Computed values

Crystal; System; Theory; Remark; Segregation energy relative to the film center (negative if favorable) [eV per Gd]
a free-standing (001) film of 6 cation layers cut from antipolar orthorhombic (Pbca) Hf0.5Zr0.5O2; indexed on a 10.0 × 5.2 × 5.1 Å cell, Hf and Zr in alternate planes, bare, doped with 2 Gd for Hf and 1 O vacancy per 53 Å² cell, dopants in the second cation layer; r2SCAN on r2SCAN+rVV10 geometries; "the same calculation in r2SCAN+rVV10 missed its lab check; includes a lasting rearrangement of the host; the doped film is only metastable with the dopants in the middle; includes a rearrangement of a face with the dopants in the middle"; -0.610
M-phase (P21/c) ZrO2 (001) film with 6 layers of metal ions and vacuum on both sides; (2×1) slab cell, clean, 2 Gd-for-Zr substitution and 1 V_O per 54 Å² surface unit cell, dopants in the surface cation plane; PBEsol on r2SCAN+rVV10 geometries; "the same calculation in r2SCAN+rVV10 missed its lab check; includes the doped film's leaving its phase with the dopants in the middle"; -0.222
a free-standing (111) film of 6 cation layers cut from polar orthorhombic (Pca21) HfO2; polar axis c, with 1 × (OH⁻ added on the positive face and H⁺ added on the negative face), doped with 2 Gd for Hf and 1 O vacancy per 45 Å² cell, dopants in the outermost cation layer at the polarization's positive face; LDA on r2SCAN+rVV10 geometries; "the same calculation in r2SCAN+rVV10 missed its lab check; includes a lasting rearrangement of the host; the doped film is only metastable with the dopants in the middle"; -1.193